First-principles data

Formula & System & Method & Remark & Isotropic ⁶⁹Ga hyperfine coupling a [MHz] & Axial ⁶⁹Ga hyperfine coupling b (A∥ = a + 2b) [MHz] \\
\hline
wurtzite GaN & In(Ga)–Ca(Ga), charge 0, spin 1/2, about C1 symmetry, nucleus: Ga with 4 N at 1.93 to 1.95 Å, 4.66 Å from the atom with the most spin & PBEsol on HSE06 geometries & the isotropic part lacks core polarization & -11.8 & 2.69 \\